{"compound": "a-Si₃N₄ surface bearing 4.3 NH₂ groups and 4.3 NH groups per nm²", "system": "reaction N-H* + HfCp(NMe2)3 → N-Hf(C5H5)(NMe2)2* + HNMe2 (HfCp(NMe2)3 = (cyclopentadienyl)tris(dimethylamido)hafnium), surface cell area 1.16 nm²", "method": "HSE06-D3(BJ)//r2SCAN+rVV10", "remark": "r2SCAN+rVV10 missed its lab check on barriers; its edge-sharing tetrahedra may be unusually reactive; one patch of a glass that a learned potential made; the slab has a lower form", "ΔETS (vs. separated reactants) [eV]": -0.60}
{"compound": "bare Cu(111)", "system": "reaction [C3H3N2]* + Ru(tmm)(CO)3 → [C3H3N2]Ru(tmm)(CO)2* + CO (Ru(tmm)(CO)3 = tricarbonyl(trimethylenemethane)ruthenium) at a full inhibitor layer of imidazole (bound by imidazole → C3H3N2* + ½ H2; 6.1 per nm²), 1.48 nm² cell", "method": "rev-vdW-DF2//r2SCAN+rVV10", "remark": "not checked against measurements; from a constrained structure, not a true saddle", "ΔETS (vs. separated reactants) [eV]": 2.77, "activation barrier from the adsorbed state [eV]": 3.16}
{"compound": "a-SiO₂ (4.1 OH/nm²)", "system": "reaction Mo(CO)6 → Mo(CO)5* + CO at a full inhibitor layer of (dimethylamino)dimethyl(octyl)silane (bound by SiMe2(nOct)(NMe2) + H* → SiC10H23* + C2H7N; 2.8 per nm²), less one molecule per cell,, surface cell area 1.45 nm²", "method": "r2SCAN+rVV10", "remark": "not checked against measurements; one patch of a glass that a learned potential made; the reference layer relaxed to a lower form; the slab has a lower form", "ΔETS (vs. separated reactants) [eV]": 0.98, "activation barrier from the adsorbed state [eV]": 1.50, "change in transition-state energy due to the inhibitor (inhibited − uninhibited, most favorable site on each) [eV]": 0.61, "E(adsorbed products) − E(separated reactants) [eV]": 0.39, "reaction energy including product desorption, relative to the separated reactants [eV]": 0.55}
{"compound": "clean Ru(0001) surface", "system": "reaction [C8H17S]* + RuO4 → [C8H17S]ORuO3* at a full inhibitor layer of 1-octanethiol (bound by OctSH → C8H17S* + ½ H2; 5.7 per nm²), surface cell area 1.57 nm²", "method": "optB88-vdW//r2SCAN+rVV10", "remark": "not checked against measurements; the top may be a constrained point on the way into the layer", "ΔETS (vs. separated reactants) [eV]": 0.44}
{"compound": "bare TiN(100) slab", "system": "reaction MoO2Cl2 → MoO2Cl* + Cl* at a full inhibitor layer of 1,2-ethanedithiol (bound by ethanedithiol → C2H5S2* + ½ H2; 3.4 per nm²), surface cell area 1.78 nm²", "method": "r2SCAN+rVV10", "remark": "not checked against measurements; from a constrained structure, not a true saddle; the inhibitors move aside, over an unknown barrier; the reference layer relaxed to a lower form", "ΔETS (vs. separated reactants) [eV]": -1.52, "activation barrier from the adsorbed state [eV]": 0.75, "change in transition-state energy due to the inhibitor (inhibited − uninhibited, most favorable site on each) [eV]": 2.43}
{"compound": "a-HfO₂ (6.7 OH/nm²)", "system": "reaction [C5H13O2Si]* + MoCl5 → Cl* + [C5H13O2Si]MoCl4* at a full inhibitor layer of trimethoxy(propyl)silane (bound by Si(nPr)(OMe)3 + H* → SiC5H13O2* + CH4O; 2.5 per nm²), surface cell area 1.19 nm²", "method": "optB88-vdW//r2SCAN+rVV10", "remark": "not checked against measurements; an unconfirmed saddle; one patch of a glass that a learned potential made", "ΔETS (vs. separated reactants) [eV]": 0.48, "activation barrier from the adsorbed state [eV]": 1.31}
{"compound": "clean W(110) surface", "system": "reaction Hf(NMe2)4 → Hf(NMe2)3* + NMe2* (Hf(NMe2)4 = tetrakis(dimethylamido)hafnium) at a full inhibitor layer of butylsilane (bound by SiH3(nBu) → SiC4H11* + ½ H2; 4.7 per nm²), surface cell area 1.48 nm²", "method": "optB88-vdW//r2SCAN+rVV10", "remark": "not checked against measurements; from a constrained structure, not a true saddle", "ΔETS (vs. separated reactants) [eV]": 5.36, "activation barrier from the adsorbed state [eV]": 6.21, "change in transition-state energy due to the inhibitor (inhibited − uninhibited, most favorable site on each) [eV]": 8.32}
{"compound": "hydroxylated m-ZrO₂(1̄11) with 4.5 nm⁻² bridging OH, after O-H* + MoO₂Br₂ → O-MoO₂Br* + HBr", "system": "reaction MoO2Br* + H2 → MoHO2* + HBr, surface cell area 1.33 nm²", "method": "ωB97M-V//r2SCAN+rVV10", "remark": "not checked against measurements; the reference surface relaxed to a lower form", "ΔETS (vs. separated reactants) [eV]": 1.65, "E(adsorbed products) − E(separated reactants) [eV]": 1.46, "reaction energy including product desorption, relative to the separated reactants [eV]": 1.41, "reaction energy for desorption of the gaseous product [eV]": -0.05}
{"compound": "bare Mo(110)", "system": "reaction [C8H18O3P]* + Mo(CO)6 → [C8H18O3P]Mo(CO)5* + CO at a full inhibitor layer of octylphosphonic acid (bound by OctPO3H2 → PC8H18O3* + ½ H2; 5.9 per nm²), 1.54 nm² cell", "method": "optB88-vdW//r2SCAN+rVV10", "remark": "not checked against measurements; from a constrained structure, not a true saddle", "ΔETS (vs. separated reactants) [eV]": 11.79, "activation barrier from the adsorbed state [eV]": 12.28}
{"compound": "native copper oxide modeled as Cu₂O(100) with 5.6 bridging OH nm⁻²", "system": "reaction Ru(cymene)(chd) → C16H21Ru* + H* (by C-H scission, and then H2O leaves to the gas, taking the surface's OH with it; Ru(cymene)(chd) = (1,3-cyclohexadiene)(p-cymene)ruthenium), surface cell area 1.43 nm²", "method": "optB88-vdW//r2SCAN+rVV10", "remark": "r2SCAN+rVV10 missed its lab check on barriers; a lower path may exist", "ΔETS (vs. separated reactants) [eV]": 0.27}